Calculations on interstitial O near the interface of amorphous ZrO2 on amorphous Al2O3 (0.2 Å into the amorphous Al2O3 from interface 2, bonded to 1 Al + 1 O + 2 Zr at charge 0, bonded to 1 Al + 2 Zr at charge -2) with TASK (remark: one site in one model; shallow levels aren't counted) yield a stable charge with the Fermi level at the VBM of amorphous ZrO2 of 0.00 e and a stable charge with the Fermi level at the CBM of amorphous ZrO2 of -2 e. With optB86b-vdW on r2SCAN geometries, we obtain for Hf diffusion by exchange with a vacancy in Ta (No. 229) (Ta-site substitutional–vacancy pair, vacancy also on the Ta site) (remark: the same calculation in r2SCAN missed its lab check on differences between solutes) an activation energy of diffusion with equilibrium vacancies of 3.60 eV and an activation energy of diffusion at a fixed vacancy concentration of 0.41 eV. Calculations on a ferroelectric o-phase (Pca21) Hf₀.₅Zr₀.₅O₂ (001) layer between two grounded Ti-terminated TiN (111) contacts (8 cation planes thick, ordered alloy, rock-salt TiN strained to fit the film, abrupt single-domain model, polarization counted from cubic fluorite, with 1 O removed for each outermost cation at its top interface, polarized toward the top interface) with r2SCAN+rVV10 (remark: not checked against measurements; a band edge is near the Fermi level in r2SCAN+rVV10, so carriers may spill into the film) yield an out-of-plane electric field in the film (negative if it opposes the polarization) of -4.2 MV/cm. Calculations on an ordered monolayer of the alcohol C8H18O (R-OH → RO* + ½ H2, R = octyl) on bare TiN(100) (3.74 molecules per nm², 1 per cell) with rev-vdW-DF2 (remark: this kind of calculation missed its lab check; such tilts were far too large) yield a tilt of the tails from the surface normal of 51 degrees. Calculations on the recoil ejection of N from the surface of bare β-Si3N4(10-10) (outward normal impulse on the nitrogen atom, bound to the surface via 3 silicon neighbors and recessed 0.02 Å from the highest atom, 1.32 nm² simulation cell at 0 K) with RPBE on r2SCAN geometries (remark: not checked against measurements) yield a frozen-atom removal energy (to take neutral N far away with every atom frozen) of 9.24 eV. With LAK ΔSCF on r2SCAN geometries, we obtain for an O atom (neighbours Ga at 1.92 Å (which has 6 O), Ga at 1.97 Å (5 O), In at 2.06 Å (5 O); 2.52 Å from the defect) at an O vacancy (charge 0; the missing O was bonded to 2 In and 1 Ga; nearest metals Ga at 1.5 Å, In at 1.9 Å, In at 2.4 Å, In at 3.2 Å and Ga at 3.3 Å) in a-In-Ga-O (cation ratio In:Ga = 2:1) (remark: not checked against measurements; a learned potential made the glass) a core-level O 1s binding-energy shift (relative to its element's mean in the defect-free film) of -0.37 eV. Calculations on an O atom (in C2H6GaO; bonded to H and Ga; accepting an H bond from O, donating an H bond to O) of the adsorbed product of the step O-GaEt2* + H2O → O-GaEt(OH)* + C2H6 (earlier: GaEt3 binds at O-H and loses Et as C2H6) on hydroxylated rutile SnO₂(110), 4.7 OH_t and 4.7 OH_b per nm² (surface coverage 0.78 nm⁻²) with HSE06 ΔSCF on r2SCAN+rVV10 geometries (remark: its lab check passed, but had no case like this; the product may have lower forms) yield a core-level O 1s binding energy (from the vacuum level of the adsorbate-free surface, calibrated to one measured line) of 536.49 eV and a core-level O 1s binding-energy shift (relative to the substrate's own line) of 0.46 eV. With ωB97M-V/SMD//B3LYP-D4 with no outer waters, we obtain for aqueous-phase [WO(C₂HO₄)(C₂O₄)₂(H₂O)]− (pentagonal bipyramidal, singlet, ligand bound by 5 carboxyl O, protonated at carboxyl O; ligand, in any protonation state: oxalate) a lowest Wiberg bond order from W to the ligand's carboxyl O of 0.37, a highest Wiberg bond order from W to the ligand's carboxyl O of 0.59, a Wiberg bond order from W to oxo of 1.93 and a Wiberg bond order from W to water of 0.41.